Relaxed structures from a DFT study of interstitial H in amorphous Ga-Sn oxide (Ga:Sn = 1:1)

They can include metastable forms and reference structures, such as a clean host or a free molecule. Learned potentials proposed many of the starting structures, and made any amorphous part.

A periodic cell (Ga28HO98Sn28, charge -1), relaxed in r2SCAN:
155
Lattice="12.4645 0 0 0 12.4645 0 0 0 12.4645" pbc="T T T"
O 5.851 2.736 0.059
O 3.351 1.546 0.342
Sn 0.406 7.986 0.281
O 10.599 4.221 0.631
O 1.187 3.578 0.726
Sn 5.627 4.745 0.665
O 1.612 6.519 0.77
Sn 10.061 0.244 0.981
Ga 5.101 1.321 0.974
O 3.663 4.418 0.994
O 6.32 9.526 1.004
O 1.174 9.752 0.97
O 5.228 6.696 1.068
Ga 8.115 9.955 1.134
O 11.535 11.466 1.131
Ga 9.042 5.118 1.243
O 9.193 8.447 1.34
Sn 11.885 2.951 1.52
O 8.572 11.658 1.792
O 3.056 11.819 1.826
Sn 2.652 2.792 1.906
O 7.305 4.536 1.871
O 3.925 8.84 1.906
O 5.781 12.352 1.917
Ga 2.613 10.101 2.012
O 11.869 8.3 2.119
O 10.414 1.743 2.272
O 0.884 1.839 2.562
O 4.341 1.98 2.637
Sn 12.204 10.317 2.567
Ga 5.497 9.746 2.7
O 9.703 5.974 2.77
Sn 4.19 7.046 2.92
O 7.812 1.773 2.992
O 12.073 4.507 2.973
Sn 10.115 7.968 3.12
Sn 4.065 0.073 3.347
Sn 7.374 12.303 3.341
O 2.278 6.831 3.405
Ga 7.29 3.49 3.461
O 1.491 10.099 3.546
O 7.169 10.283 3.458
O 4.922 5.367 3.587
O 5.71 8.146 3.639
O 10.505 9.944 3.626
O 2.59 3.779 3.702
Ga 9.598 1.841 3.953
Sn 1.28 5.245 3.992
O 4.398 10.655 4.019
O 9.101 3.676 4.058
O 12.07 11.997 4.051
Ga 0.562 1.128 4.268
O 8.595 7.914 4.44
O 9.088 0.11 4.519
Sn 10.583 5.03 4.457
O 5.798 0.363 4.585
O 2.536 0.467 4.609
O 5.962 3.262 4.669
O 11.249 2.108 4.786
O 11.116 7.074 4.789
Ga 6.964 8.778 4.867
Sn 4.231 4.344 5.142
Sn 10.536 11.24 5.278
O 12.394 4.762 5.424
Ga 1.454 10.014 5.359
O 1.255 8.188 5.62
Ga 5.623 1.713 5.885
O 2.417 5.308 5.867
Ga 4.712 10.999 5.898
O 0.951 1.852 5.99
O 12.112 10.033 5.973
O 3.912 2.579 6.118
Ga 8.793 7.022 6.114
O 4.303 7.547 6.071
O 6.292 10.108 6.08
O 7.031 7.449 6.242
O 9.15 10.2 6.214
O 9.489 5.291 6.287
Ga 2.697 1.162 6.368
O 2.926 10.521 6.365
Sn 11.86 8.069 6.632
Sn 11.496 1.968 6.788
O 5.216 5.056 6.848
Sn 2.539 7.296 6.825
O 4.681 0.226 6.875
O 10.898 12.446 6.901
O 6.782 2.448 7.075
O 9.596 2.599 7.136
Ga 0.791 4.832 7.106
Ga 7.724 10.653 7.197
Ga 5.617 6.937 7.282
O 9.948 7.822 7.28
O 0.55 6.624 7.5
O 7.313 12.359 7.712
O 2.218 0.127 7.848
O 11.754 3.903 7.85
Ga 6.517 4.162 7.883
Ga 9.744 4.304 8.007
Ga 8.174 1.672 8.166
H 1.398 0.432 8.29
O 1.857 3.785 8.348
O 2.4 8.778 8.32
Ga 2.831 10.717 8.31
O 7.02 5.985 8.511
O 3.025 6.26 8.481
O 11.647 9.05 8.546
O 7.625 9.256 8.453
O 12.235 1.365 8.565
O 4.721 10.665 8.633
Ga 9.631 8.998 8.733
O 5.018 7.843 8.835
Ga 10.869 12.281 8.805
O 8.042 3.593 8.924
Sn 5.616 0.022 8.951
O 9.563 10.852 9.134
O 9.554 1.035 9.329
O 5.295 3.645 9.254
Sn 3.565 4.572 9.277
O 9.769 5.498 9.482
Sn 0.33 3.048 9.602
O 6.899 1.38 9.731
Sn 6.018 9.329 9.716
Sn 3.191 7.805 9.948
O 1.899 10.825 9.886
Sn 0.277 9.72 10.043
O 4.203 0.732 10.089
O 9.33 7.937 10.234
O 11.86 11.627 10.238
Sn 7.932 6.383 10.283
O 6.69 11.167 10.316
O 10.944 3.267 10.373
Ga 8.54 11.334 10.628
O 1.256 1.628 10.691
Sn 6.869 3.099 10.708
O 0.451 4.834 10.777
O 1.384 8.143 10.847
O 2.993 3.563 10.876
O 3.5 6.022 10.918
Ga 3.064 1.712 11.002
Ga 9.816 1.909 10.98
O 6.781 7.904 11.081
Sn 10.829 5.147 11.223
O 4.402 8.963 11.158
O 6.466 5.033 11.311
O 9.089 0.278 11.723
O 8.557 3.007 11.696
O 11.631 9.316 11.694
Sn 0.587 12.393 11.815
Ga 9.966 8.437 11.935
O 8.844 10.032 11.899
O 8.92 5.898 12.031
Sn 2.103 5.039 12.07
O 11.253 6.888 12.132
O 11.377 1.491 12.379
Ga 5.511 8.191 12.454

A periodic cell (Ga28HO98Sn28, charge -1), relaxed in HSE06:
155
Lattice="12.4645 0 0 0 12.4645 0 0 0 12.4645" pbc="T T T"
O 5.843 2.743 0.057
O 3.344 1.549 0.34
Sn 0.397 7.99 0.267
O 10.601 4.227 0.638
O 1.184 3.586 0.746
Sn 5.626 4.742 0.666
O 1.587 6.522 0.744
Sn 10.076 0.244 0.988
Ga 5.092 1.331 0.971
O 3.665 4.412 0.986
O 6.317 9.51 1.012
O 1.166 9.737 0.981
O 5.221 6.688 1.067
Ga 8.11 9.957 1.146
Ga 9.042 5.123 1.246
O 11.53 11.461 1.158
O 9.195 8.455 1.349
Sn 11.882 2.953 1.525
O 8.573 11.669 1.782
O 3.088 11.8 1.827
Sn 2.647 2.794 1.907
O 7.301 4.535 1.87
O 3.916 8.835 1.934
O 5.791 12.378 1.914
Ga 2.606 10.097 2.012
O 11.852 8.302 2.105
O 10.419 1.742 2.272
O 0.879 1.853 2.57
O 4.323 1.974 2.627
Sn 12.199 10.3 2.568
Ga 5.492 9.741 2.705
O 9.705 5.98 2.771
Sn 4.188 7.043 2.922
O 7.826 1.777 3.014
O 12.076 4.5 2.987
Sn 10.112 7.97 3.12
Sn 4.074 0.076 3.342
Sn 7.378 12.309 3.331
O 2.283 6.796 3.393
O 7.163 10.294 3.441
Ga 7.305 3.494 3.469
O 1.479 10.1 3.544
O 4.908 5.376 3.599
O 5.7 8.146 3.646
O 10.524 9.93 3.643
O 2.597 3.779 3.694
Ga 9.604 1.839 3.953
Sn 1.29 5.226 3.998
O 4.411 10.67 4.019
O 9.119 3.684 4.059
O 12.072 11.988 4.065
Ga 0.551 1.124 4.267
O 8.594 7.923 4.437
O 9.098 0.099 4.502
Sn 10.59 5.044 4.452
O 5.807 0.378 4.567
O 2.549 0.473 4.595
O 5.964 3.268 4.661
O 11.244 2.095 4.802
O 11.1 7.079 4.792
Ga 6.957 8.771 4.868
Sn 4.243 4.347 5.147
Sn 10.543 11.241 5.281
O 12.397 4.781 5.42
Ga 1.455 10.006 5.357
O 1.261 8.185 5.633
Ga 5.624 1.715 5.88
O 2.423 5.299 5.865
Ga 4.715 11.005 5.892
O 0.944 1.837 5.986
O 12.116 10.024 5.976
O 3.915 2.58 6.105
Ga 8.807 7.032 6.105
O 4.301 7.538 6.08
O 6.298 10.115 6.067
O 9.159 10.229 6.231
Ga 2.697 1.164 6.348
O 9.5 5.301 6.282
O 7.045 7.456 6.252
O 2.929 10.516 6.359
Sn 11.869 8.074 6.636
Sn 11.492 1.963 6.793
O 5.246 5.062 6.823
Sn 2.545 7.288 6.827
O 4.694 0.22 6.863
O 10.906 12.446 6.904
O 6.774 2.45 7.078
Ga 0.783 4.837 7.109
O 9.6 2.601 7.155
Ga 7.717 10.66 7.194
Ga 5.623 6.936 7.281
O 9.96 7.839 7.268
O 0.556 6.629 7.492
O 7.304 12.356 7.736
O 2.229 0.128 7.826
O 11.752 3.903 7.847
Ga 6.502 4.162 7.893
Ga 9.744 4.308 8.002
Ga 8.16 1.681 8.176
H 1.417 0.429 8.271
O 2.421 8.764 8.313
Ga 2.841 10.71 8.297
O 1.839 3.807 8.371
O 7.021 5.982 8.529
O 3.054 6.256 8.47
O 11.655 9.042 8.549
O 7.624 9.274 8.458
O 12.227 1.381 8.563
O 4.725 10.67 8.644
Ga 9.633 8.999 8.732
O 5.024 7.85 8.832
Ga 10.857 12.281 8.805
O 8.025 3.593 8.928
Sn 5.615 0.018 8.962
O 9.57 10.845 9.154
O 9.544 1.035 9.329
O 5.274 3.677 9.262
Sn 3.539 4.577 9.299
O 9.766 5.481 9.493
Sn 0.316 3.05 9.603
O 6.875 1.394 9.733
Sn 6.019 9.325 9.712
Sn 3.192 7.804 9.94
O 1.892 10.815 9.854
Sn 0.278 9.723 10.036
O 4.194 0.754 10.062
O 9.324 7.933 10.229
O 11.874 11.627 10.214
Sn 7.938 6.38 10.282
O 6.689 11.158 10.319
O 10.944 3.264 10.391
Ga 8.538 11.32 10.639
O 1.252 1.639 10.681
Sn 6.864 3.104 10.71
O 0.439 4.82 10.792
O 1.391 8.164 10.841
O 2.979 3.566 10.887
O 3.456 6.021 10.907
Ga 3.059 1.713 11.001
Ga 9.809 1.903 10.98
O 6.782 7.896 11.069
Sn 10.826 5.142 11.229
O 4.411 8.938 11.15
O 6.47 5.026 11.324
O 9.131 0.256 11.723
O 8.54 2.979 11.694
O 11.633 9.312 11.679
Sn 0.586 12.398 11.796
Ga 9.964 8.442 11.93
O 8.83 10.017 11.906
O 8.92 5.881 12.024
Sn 2.088 5.033 12.077
O 11.248 6.892 12.111
O 11.381 1.497 12.399
Ga 5.526 8.179 12.448

A periodic cell (Ga28O98Sn28), relaxed in r2SCAN:
154
Lattice="12.4645 0 0 0 12.4645 0 0 0 12.4645" pbc="T T T"
O 11.666 1.406 0.022
O 5.802 2.727 0.011
O 3.31 1.517 0.29
Sn 0.418 7.931 0.293
O 10.567 4.149 0.635
O 1.19 3.582 0.701
Sn 5.638 4.73 0.652
O 1.624 6.46 0.813
Ga 5.073 1.284 0.903
O 3.668 4.397 0.924
O 6.364 9.518 0.949
Sn 10.167 0.233 0.954
O 5.242 6.677 1.049
O 1.204 9.654 1.04
O 11.743 11.494 0.977
Ga 8.156 9.959 1.109
Ga 9.046 5.105 1.254
O 9.22 8.442 1.312
Sn 11.922 2.955 1.54
O 8.633 11.692 1.713
Sn 2.663 2.782 1.845
O 2.982 11.826 1.793
O 7.306 4.517 1.855
O 3.961 8.808 1.861
O 5.772 12.338 1.862
Ga 2.664 10.078 2.008
O 11.889 8.259 2.123
O 10.409 1.75 2.217
Sn 12.278 10.289 2.522
O 0.915 1.854 2.567
O 4.334 1.954 2.587
Ga 5.546 9.731 2.635
O 9.697 5.983 2.767
O 12.064 4.537 2.934
Sn 4.213 7.035 2.905
O 7.807 1.772 2.968
Sn 10.138 7.976 3.101
Sn 4.017 0.065 3.306
Sn 7.377 12.305 3.271
Ga 7.29 3.483 3.447
O 7.225 10.285 3.363
O 2.322 6.829 3.55
O 10.525 9.98 3.514
O 2.606 3.772 3.638
O 4.928 5.342 3.557
O 5.746 8.139 3.6
O 1.54 10.084 3.553
Ga 9.602 1.839 3.915
Sn 1.266 5.201 3.931
O 4.432 10.638 3.909
O 12.072 12.005 3.933
O 9.106 3.677 4.031
Ga 0.591 1.109 4.257
O 8.632 7.943 4.431
O 9.09 0.102 4.459
Sn 10.565 5.061 4.45
O 5.767 0.3 4.558
O 2.515 0.395 4.637
O 5.942 3.207 4.624
O 11.259 2.088 4.733
O 11.139 7.098 4.787
Ga 6.99 8.765 4.834
Sn 4.228 4.258 5.08
Sn 10.556 11.25 5.194
O 12.38 4.718 5.388
Ga 1.54 10.098 5.362
O 1.32 8.302 5.739
O 2.413 5.19 5.824
Ga 4.845 11.049 5.766
Ga 5.579 1.663 5.866
O 12.153 10.089 5.915
O 0.936 1.846 5.984
O 4.335 7.571 6.047
O 6.38 10.112 6.02
O 3.868 2.502 6.069
Ga 8.836 7.083 6.114
O 7.053 7.438 6.217
O 9.215 10.184 6.162
O 9.475 5.328 6.267
O 3.107 10.441 6.288
Ga 2.622 1.085 6.457
Sn 2.562 7.078 6.585
Sn 11.478 1.981 6.746
Sn 11.905 8.159 6.666
O 5.143 5.067 6.817
O 10.902 12.463 6.818
O 4.773 0.183 6.893
O 6.728 2.463 7.022
O 9.563 2.618 7.034
Ga 0.662 4.813 7.109
Ga 7.81 10.635 7.184
Ga 5.641 6.967 7.282
O 10.004 7.837 7.304
O 0.564 6.62 7.405
O 7.356 12.349 7.648
Ga 6.46 4.177 7.831
O 2.202 0.068 7.91
O 11.669 3.916 7.875
Ga 9.684 4.317 7.947
Ga 8.144 1.681 8.025
Ga 3.001 10.935 8.129
O 1.787 3.839 8.329
O 2.941 6.432 8.447
O 7.651 9.235 8.436
O 6.952 6.007 8.511
O 12.11 1.42 8.57
O 11.737 9.074 8.598
O 4.783 10.693 8.692
Ga 10.861 12.283 8.695
O 8.004 3.622 8.836
O 4.957 7.949 8.778
Ga 9.717 8.985 8.774
O 2.192 9.417 8.847
Sn 5.682 0.028 8.924
O 9.567 10.844 9.051
O 9.479 0.997 9.189
O 5.215 3.689 9.201
Sn 3.488 4.659 9.221
O 9.743 5.443 9.495
Sn 0.308 3.002 9.621
O 6.922 1.42 9.656
Sn 6.066 9.349 9.715
Sn 3.204 7.902 9.95
O 4.327 0.762 10.14
Sn 0.462 9.738 10.1
O 11.829 11.596 10.114
O 9.355 7.912 10.242
Sn 7.936 6.362 10.273
O 6.772 11.19 10.307
O 10.948 3.169 10.489
Sn 6.744 3.121 10.634
Ga 8.614 11.327 10.589
O 1.242 1.529 10.734
Ga 9.606 1.94 10.76
O 2.89 3.541 10.77
O 0.413 4.796 10.759
O 3.47 6.025 10.844
Ga 3.068 1.683 10.937
O 1.418 8.056 10.893
O 6.793 7.89 11.047
Sn 10.803 5.101 11.239
O 4.444 8.982 11.167
O 1.663 11.042 11.16
O 6.428 5.048 11.28
O 9.327 0.283 11.627
O 8.442 2.997 11.608
O 11.679 9.273 11.682
Sn 0.366 12.399 11.668
Ga 10.014 8.424 11.928
O 8.922 10.057 11.882
Sn 2.096 5.031 12.032
O 8.909 5.855 12.031
O 11.258 6.836 12.152
Ga 5.539 8.17 12.439
